harmonic transition-state theory on RPBE//rev-vdW-DF2 gives the H-transfer step from adsorbed CCCH$_2$O to the Ir(100) surface, CCCH$_2$O* → CCCHO* + H* a 200 °C forward rate constant, log10(k/s⁻¹) of 4.7, a 300 °C forward rate constant, log10(k/s⁻¹) of 6.1, a 400 °C forward rate constant, log10(k/s⁻¹) of 7.1 and a log10(k$_{rev}$/s⁻¹) at 300 °C, per site at unit coverages of 2.6. transition-state theory on r2SCAN+rVV10 predicts that the reaction H* + H* → H2(g) (recombinative desorption) at facing atoms of two dimer rows (Ge-H and Ge-H) on hydrogen-covered germanium (001) 2×1 surface (slab model with a 2.56 nm² lateral cell) (remark: this method missed its lab check on barriers) has a lg(k/s⁻¹) at 300 °C of -4.2, a lg(k/s⁻¹) at 400 °C of -1.6 and a lg(k/s⁻¹) at 500 °C of 0.4. HSE06 ΔSCF on r2SCAN geometries predicts that a pair made of H at an interstitial site and a Cl-for-S substitution in sphalerite (SZn) (charge 0, atom: Cl with 4 Zn at 2.36 to 2.79 Å, part of the defect) (remark: such values missed their lab check, which had only other elements) has a Cl 2p core-level binding energy shift relative to substitutional Cl on the S site in charge state +1 of -1.11 eV. r2SCAN meta-GGA gives a Zn atom (neighbours O at 1.96, 1.97, 2.04 and 2.05 Å; nearest metal Zn at 2.65 Å; 3.93 Å from the defect) at an O vacancy (charge +2; the missing O was bonded to 2 Ga and 1 Zn; nearest metals Ga at 3.0 Å, Zn at 3.0 Å, Ga at 3.0 Å, Ga at 3.0 Å and Ga at 3.7 Å) in a-GaZnO (Ga:Zn = 1:1) (remark: such values missed their lab check; a learned potential made the glass; includes a lasting rearrangement of the glass) a ⁶⁷Zn quadrupolar coupling constant C_Q of -17.0 MHz and an electric-field-gradient (EFG) asymmetry η of 0.75. transition-state theory on rev-vdW-DF2//r2SCAN+rVV10 gives the etch step (*O)2SiF2 + CHF3(g) → (*O)SiF3 + *OCHF2 (CHF3 breaking the Si-O back bond; once the site has reacted with 1 HF) on amorphous SiO$_2$ with an areal fluorine density of 4.1 atoms/nm² (site: Si, initial bonds: F 1.56 Å, F 1.57 Å, O 1.60 Å, O 1.60 Å, bond broken: 1.60 Å, cell area: 1.45 nm²) (remark: r2SCAN+rVV10 missed its lab check on barriers; one patch of a glass that a learned potential made; one site of one small amorphous model; the surface is metastable, as it has a lower form) a log10 of the reaction rate per free site in s⁻¹ from the gas phase at 1 Torr and 25 °C of -34.8, a log10 of the reaction rate per free site in s⁻¹ from the gas phase at 1 Torr and 250 °C of -19.3, a log10 of the reaction rate per free site in s⁻¹ from the gas phase at 1 Torr and 600 °C of -10.8, a log10 of the elementary-step rate constant in s⁻¹ from the adsorbed state at T = 25 °C of -28.1, a log10 of the elementary-step rate constant in s⁻¹ from the adsorbed state at T = 250 °C of -10.9 and a log10 of the elementary-step rate constant in s⁻¹ from the adsorbed state at T = 600 °C of -1.6. RPBE//rev-vdW-DF2 predicts that the reaction Mo(PhMe)2* → Mo(PhMe)* + PhMe* on Mo(110) precovered with 9.1 H per nm² (1.75 nm² cell) (remark: the path may rise further; only an estimate, as no saddle converged; the reactant is unbound in this method, so this means little) has an energy barrier for the surface reaction from the adsorbed initial state of 0.69 eV. PBEsol on rescaled r2SCAN geometries gives cleavage through a sheet of Se on Cu sites in the (100) plane of Cu in Fm$\bar{3}$m, no. 225 (selenium sheet concentration 3.92/nm², equivalent to 1 in every 4 primitive planar cells, neutral supercell, split at an interlayer distance of 1.79 Å) (remark: not checked against measurements) a rigid ΔW$_{sep}$ per Se atom (doped minus pure crystal) of -1.43 eV, a σ$_{max}$ of the rigid traction–separation curve (estimated at the r²SCAN peak position) of 18.6 GPa and a relative change in cohesive strength vs. the pure crystal (estimated at the r2SCAN peak-stress separation) of -25.4 %. PBE0-D3(BJ)//ωB97X-D3(BJ) predicts that the gas-phase dissociative ionization e⁻ + Pd(OH)(dmap) → Pd(dmap) + OH⁺ + 2 e⁻ (dmap: 1-dimethylamino-2-propoxo) (remark: not checked against measurements) has a thermodynamic threshold (T = 0 K) of 15.81 eV.